Computed values

Calculations on the (110) facet of Sr₂AgZn [P4/mmm] (10.9 Å film) with DFT (r2SCAN) yield a work function φ of 2.71 eV. Calculations on Ag substituting for Sr in BaSrSnO4 [Cmcm] (1 in 6) with DFT (r2SCAN) yield an energy of substitution of 7.42 eV. With hybrid DFT (HSE06), we obtain for a neutral Pd vacancy (3-fold site) in Sr₃Pd₄Sb₄ [Immm] (33-atom cell, from the pure elements) (remark: doubtful: it includes the strain energy of another functional's geometry) a ΔEf of 1.41 eV. With MACE-MPA-0 (machine-learned potential), we obtain for a neutral Ti vacancy in TiPt₅P [P4/mmm] (28-atom cell, from the pure elements) a ΔEf of 3.35 eV. Calculations on the (100) facet of Cu₂In₂Sb [C2/m] (8.6 Å film) with optB86b-vdW yield a work function φ of 4.14 eV. With DFT-PBEsol, we obtain for the (100) facet of Cu₃In [I4/mmm] (3.8 Å film) a work function φ of 4.28 eV. With DFT-PBEsol, we obtain for a neutral Au vacancy (site 4 of 7) in MnAu₁₄Ge [Amm2] (32-atom cell, from the pure elements) a ΔEf of 0.37 eV. Calculations on the (100) facet of Fe₂Pt₃ [Fdd2] (6.9 Å film) with hybrid DFT (HSE06) (remark: doubtful: it includes the strain energy of another functional's geometry) yield a surface energy σ of 1.53 J/m2. With DFT-PBEsol, we obtain for neutral S on the Se site (site 2 of 2) in a sheet of Zr₃S₂Se₄ (27-atom cell, from the pure elements) a ΔEf of -0.40 eV. Calculations on the (100) facet of Y₄Ga₂O [I4/mmm] (11.2 Å film) with DFT (r2SCAN) yield an electronic density of states near the Fermi level (within about 0.2 eV) of 0.604 states/eV per atom. With HSE06+D3(BJ), we obtain for PdBr3 [C2/m] a theoretical band gap of 0.00 eV. Calculations on a neutral Ca vacancy in Ca₆InO₈ [Fm3̄m] (30-atom cell) with DFT (r2SCAN) yield an average outward displacement of the defect's nearest neighbors of 0.141 Å and a maximum atomic displacement in the host lattice of 0.154 Å. With r2SCAN+SOC, we obtain for an As dopant on a P site (8-fold site) in MgY₂Rh₄P₃ [C222] (1 in 9) (remark: doubtful: it includes the strain energy of another functional's geometry) an energy of substitution of 0.05 eV. Calculations on the (110) facet of TaMn [Pm3̄m] (8.6 Å film) with optB88-vdW (remark: doubtful) yield a work function φ of 4.55 eV. With TM, we obtain for a thin (100)-oriented layer of Au₄Ag₅In (about 7 Å thick (on the ordered crystal's own axes), with Cu for the outermost Ag) a theoretical band gap of 0.00 eV. Calculations on a neutral Nb-on-Zr antisite in a sheet of HfZrNbS6 (36-atom cell, from the pure elements) with hybrid DFT (HSE06) (remark: doubtful: it includes the strain energy of another functional's geometry) yield a ΔEf of 1.52 eV. With DFT (LDA), we obtain for Mg substituting for Pb in Zr5Pb3Sb [P63/mcm] (1 in 12) (remark: doubtful: it includes the strain energy of another functional's geometry) an energy of substitution of 1.60 eV. Calculations on the (100) facet of BaSc₂As₂ [I4/mmm] (4.4 Å film) with DFT-PBEsol yield a surface energy σ of 0.85 J/m2. Calculations on the (101̄1) facet of Fe₄Co₃ [R3̄m] (10.1 Å film) with hybrid DFT (HSE06) yield an electronic density of states near the Fermi level (within about 0.2 eV) of 0.236 states/eV per atom, a spin polarization near the Fermi level of -0.53 % and a largest atomic spin magnetic moment of 3.377 Bohr magnetons. Calculations on Cd substituting for Fe in fcc Fe [Fm-3m] (1 in 27) with hybrid DFT (HSE06) yield an electronic density of states near the Fermi level (within about 0.4 eV) of 0.551 states/eV per atom, a spin polarization near the Fermi level of -53.35 %, a cell spin magnetic moment of 77.52 Bohr magnetons and a largest atomic spin magnetic moment of 3.142 Bohr magnetons. Calculations on ordered Mg₀.₅Zn₀.₅Se [Cm] (under +0.8% of biaxial strain in the (10-10) plane ({211} on the underlying cubic axes)) with HISS+SOC yield a theoretical widest band gap in the vicinity of the Fermi level of 3.012 eV and a theoretical energy gap between occupied and unoccupied states of 3.012 eV. Calculations on a neutral O vacancy (next to 5 Li and 1 Ta) in Li₃TaO₄ [C2/m] (48-atom cell, from the pure elements) with mBEEF (remark: doubtful: it includes the strain energy of another functional's geometry) yield a ΔEf of 5.94 eV. Calculations on the (100) facet of AgCu [P4/nmm] (5.7 Å film) with vdW-DF-C09 yield a theoretical band gap of 0.00 eV. With hybrid DFT (HSE06), we obtain for the (100) surface of LaMn2GeSi [I4mm] (6.0 Å film) a theoretical band gap of 0.00 eV.